Computed values

With PBE0-D3(BJ)//ωB97X-D3(BJ), we obtain for the gas-phase dissociative electron attachment e⁻ + GaCl2(Me-amd) → GaCl2⁻ + Me-amd (Me-amd: N,N'-dimethylacetamidinato) (remark: not checked against measurements) a 0 K thermochemical threshold energy of 1.03 eV. Calculations on the gas-phase dissociative ionization e⁻ + SiClBrI → SiClI + Br⁺ + 2 e⁻ with r2SCAN-D4//ωB97X-D3(BJ) (remark: not checked against measurements) yield a 0 K thermochemical threshold energy of 14.34 eV. Calculations on the gas-phase electron-impact dissociative ionization GeH₄ + e⁻ → H⁺ + GeH₃ + 2e⁻ with r2SCAN-D4//ωB97X-D3(BJ) (remark: not checked against measurements) yield a 0 K thermochemical threshold energy of 17.08 eV. Calculations on the gas-phase dissociative ionization e⁻ + GaMe(SH) → Ga(SH) + CH3⁺ + 2 e⁻ with r2SCAN-D4//ωB97X-D3(BJ) (remark: not checked against measurements) yield a 0 K thermochemical threshold energy of 11.33 eV. With r2SCAN-D4//ωB97X-D3(BJ), we obtain for the gas-phase dissociative electron attachment e⁻ + MoCl4(OEt) → MoCl4 + OEt⁻ (remark: not checked against measurements) a 0 K thermochemical threshold energy of 0.82 eV. With CCSD(T)//ωB97X-D3(BJ), we obtain for dissociative electron ionisation of an isolated WO₂I₂ molecule into WO₂I⁺, atomic iodine and 2 outgoing electrons (remark: not checked against measurements; some of this molecule's thresholds have a large triples correction) a 0 K thermochemical threshold energy of 12.21 eV. Calculations on the electron-induced heterolysis InF(NH₂)₂ → InF(NH₂)⁺ + NH₂⁻ in the gas phase with B2GP-PLYP-D3(BJ)//ωB97X-D3(BJ) (remark: not checked against measurements) yield a 0 K thermochemical threshold energy of 10.06 eV. With CCSD(T)//ωB97X-D3(BJ), we obtain for dissociative ionization of gaseous Cd(OH)₂ by electron impact to give Cd(OH) + OH⁺ + 2 e⁻ (remark: not checked against measurements) a 0 K thermochemical threshold energy of 16.45 eV. With B2GP-PLYP-D3(BJ)//ωB97X-D3(BJ), we obtain for the dissociation of an isolated MoO₂Cl molecule into MoO₂ and Cl⁻ upon capture of a free electron (remark: not checked against measurements) a 0 K thermochemical threshold energy of 1.12 eV. Calculations on CrO₂(NH₂)⁻ formation through loss of neutral NH₂ in DEA to gaseous CrO₂(NH₂)₂ with PBE0-D3(BJ)//ωB97X-D3(BJ) (remark: not checked against measurements; the double hybrid and the other functionals disagree; a structure keeps a stray imaginary mode) yield a 0 K thermochemical threshold energy of 0.35 eV. Calculations on the gas-phase dissociative ionization e⁻ + GaMe2(NSi2H6) → GaMe2⁺ + NSi2H6 + 2 e⁻ with B2GP-PLYP-D3(BJ)//ωB97X-D3(BJ) (remark: not checked against measurements) yield a 0 K thermochemical threshold energy of 10.30 eV. With PBE0-D3(BJ)//ωB97X-D3(BJ), we obtain for the gas-phase dissociative ionization e⁻ + tBuCOOH → (CH3)3CCO + OH⁺ + 2 e⁻ (parent molecule: pivalic acid) a 0 K thermochemical threshold energy of 17.51 eV.